Simulation summary

| Compound | Space group | Case | expt. | Theory | Result |
|---|---|---|---|---|---|
| α-quartz SiO2 | P3221 | (0001) surface, 5.5 Å film | bulk SiO2 (quartz, P3121): band gap 9.0 eV (approximate) | r2SCAN meta-GGA | calculated bandgap 4.04 eV |
| ZnPS3 | C2/m | Cl substituting for S (site 1 of 2), 1 in 18 | undoped ZnPS3 (C2/m): optical gap 3.4 eV | HSEsol | calculated largest eigenvalue gap in the neighborhood of the Fermi level 1.091 eV; calculated energy gap between occupied and unoccupied states 0.820 eV; maximum atom-resolved spin moment 0.245 μB |